[DFT (PBEsol)] Ge3Si (R3m), -1.5% biaxial strain in the (0001) plane: min. optical phonon freq. at Γ (imag. as negative) = 66.07 cm^-1
[rigid-ion Morse (force field)] SnGeO4, sheet: min. optical phonon freq. at Γ (imag. as negative) = 124.4 cm^-1
[DFT (PBEsol)] FeSi-type ruthenium monosilicide (P2₁3, no. 198), at 4.5 GPa: min. optical phonon freq. at Γ (imag. as negative) = 167.1 cm^-1
[GFN1-xTB (tight binding)] SnSi₅C₆ (Pm, no. 6): min. optical phonon freq. at Γ (imag. as negative) = 122.4 cm^-1
[DFT (PBE)] tin diselenide, two-dimensional (2D) nanosheet, +2% equibiaxial in-plane strain: min. optical phonon freq. at Γ (imag. as negative) = 102.9 cm^-1
[revPBE] MgHgZnO3 (P3m1): min. optical phonon freq. at Γ (imag. as negative) = 37.07 cm^-1
[DFT (PBEsol)] rutile-type zirconia: min. optical phonon freq. at Γ (imag. as negative) = 112.5 cm^-1
[DFT (PBEsol)] cubic perovskite lead titanate, at 8 GPa: min. optical phonon freq. at Γ (imag. as negative) = -116.3 cm^-1
[PBE+D3(BJ)] sulfur (P3₂21, no. 154): min. optical phonon freq. at Γ (imag. as negative) = 133.4 cm^-1
[DFT (PBE)] Al₃As₂Sb (P3m1, no. 156): min. optical phonon freq. at Γ (imag. as negative) = 53.47 cm^-1
[Stillinger-Weber (force field)] Cd₂SSe (P3m1, no. 156), under biaxial strain of +2.25% in the (0001) plane: min. optical phonon freq. at Γ (imag. as negative) = 83.81 cm^-1
[DFT (PBEsol)] LiBGeO₄ (I-4, no. 82): min. optical phonon freq. at Γ (imag. as negative) = 230.4 cm^-1, relative permittivity εr (electronic contribution, averaged over directions) = 3.068, directionally averaged long-wavelength refractive index = 1.752, birefringence n∥ − n⊥ relative to the optic axis = 0.015 [measured: refractive index = 1.6914 (at 589 nm, greatest principal value)]
[DFT (PBE)] Al₂GaYN₄ (P3m1, no. 156), at the lattice parameters of ScGaAl₂N₄: min. optical phonon freq. at Γ (imag. as negative) = 60.16 cm^-1
[SevenNet-0+D3(BJ) (machine-learned potential)] Bi₃SbSe₆ (R3m, no. 160): min. optical phonon freq. at Γ (imag. as negative) = 18.09 cm^-1
[PET-OMAD-S (machine-learned potential)] TaNbV2O10 (Pm): min. optical phonon freq. at Γ (imag. as negative) = 11.33 cm^-1
[DFT (PBEsol)] Ge₂SSe, two-dimensional (2D) nanosheet, +2% equibiaxial in-plane strain: min. optical phonon freq. at Γ (imag. as negative) = 74.32 cm^-1